HSE06 ΔSCF on r²SCAN+rVV10 geometries run on hydroxylated (0001) slab of wurtzite ZnO (bridging OH: 5.6 nm⁻²), surface Zn atom (bonded to 3 O, and to O of the adsorbate; 1.4 Å below the adsorbate-free surface's top heavy atom) beside the adsorbed product of the step O-InMe2* + H2O → O-InMe(OH)* + CH4 (earlier: InMe3 binds at O-H and loses Me as CH4), adsorption density 0.92 nm⁻² (remark: its lab check passed, but had no case like this; the slab has an unscreened polarization field; the slab's own field lowers the top's lines by roughly 0.2 eV against the substrate's; its calibration, in a metal, may not carry over; the product may have lower forms) finished: Zn 2p3/2 BE (vs. E_vac of the adsorbate-free surface, one-point calibration to experiment) = 1024.04 eV
HSE06 ΔSCF on r²SCAN+rVV10 geometries run on clean amorphous InGaZnO₄ surface, surface Zn atom (bonded to 3 O, and to N of the adsorbate; 1.6 Å below the adsorbate-free surface's top heavy atom) beside intact adsorbed Sn(NMe2)4, adsorption density 0.86 nm⁻² (remark: its lab check passed, but had no case like this; one small patch, and a learned potential made the glass; its calibration, in a metal, may not carry over) finished: Zn 2p3/2 BE (vs. E_vac of the adsorbate-free surface, one-point calibration to experiment) = 1027.63 eV